Computed values

- ScHO (P6_3mc): r²SCAN+rVV10 net moment 0.0 μB/atom
- NaBa4Be2Zr2B6O18Cl3 (P42nm): r2SCAN calculated least direct gap 4.81 eV
- Sc2ZrAs2Se (Immm), spin-orbit: if heavy: r2SCAN resistivity at 300 K of a square wire 8 nm wide in r2SCAN, with any correction for spin-orbit coupling 37.2 μΩ cm
- SrPtSb (P-6m2): r2SCAN net moment 0.0 μB/atom